Compound & Space group & Theory & Result \\
\hline
GeSi$_{3}$Ti$_{2}$ & #20 & DFT-r2SCAN & percent expansion of the a axis for 1% volume expansion 0.35; percent change in lattice parameter b per 1% change in volume 0.41; % change in c per 1% change in cell volume 0.25 \\
B$_{2}$O$_{4}$Sr & #60 & DFT-r2SCAN & percent expansion of the a axis for 1% volume expansion 0.04; percent change in lattice parameter b per 1% change in volume 0.14; % change in c per 1% change in cell volume 0.83 \\
Al$_{3}$Cs$_{2}$F$_{12}$Li & #166 & DFT-r2SCAN & percent expansion of the a axis for 1% volume expansion 0.24; % change in c per 1% change in cell volume 0.52 \\
Hf$_{3}$Lu$_{4}$O$_{12}$ & #2 & DFT-r2SCAN & percent expansion of the a axis for 1% volume expansion 0.26; percent change in lattice parameter b per 1% change in volume 0.27; % change in c per 1% change in cell volume 0.47 \\
Bi3InS6 & R3m & r2SCAN+rVV10 & percent expansion of the a axis for 1% volume expansion 0.12; % change in c per 1% change in cell volume 0.75 \\
BY & #63 & r2SCAN+rVV10 & percent expansion of the a axis for 1% volume expansion 0.28; percent change in lattice parameter b per 1% change in volume 0.50; % change in c per 1% change in cell volume 0.22 \\
Cu$_{2}$GeTe$_{3}$ & #44 & r2SCAN+rVV10 & percent expansion of the a axis for 1% volume expansion 0.31; percent change in lattice parameter b per 1% change in volume 0.32; % change in c per 1% change in cell volume 0.37 \\
DyO$_{6}$RuSr$_{2}$ & #14 & DFT-r2SCAN & percent expansion of the a axis for 1% volume expansion 0.31; percent change in lattice parameter b per 1% change in volume 0.35; % change in c per 1% change in cell volume 0.32 \\